First-principles data

[r²SCAN] Ga2AsSb (R-3m): E_f = 0.01 eV/atom